Computed values

formula & space group & system & method & theoretical smallest valence-to-conduction band gap at the same k-point [eV] \\
\hline
Ba2NaKBr6 & R3, No. 146 & - & HSE & 5.688 \\
ordered Hf0.5Zr0.5O2 & P-4m2, No. 115 & - & GLLB-SC & 7.522 \\
Sr2CaSnTe2Se2 & P2/m & +2.4% shear strain between [001] and [010] & GGA-PBEsol & 1.654 \\
PbCaTe2 & P4/mmm, No. 123 & fixed CaSnTe2 cell & ωB97X & 5.040 \\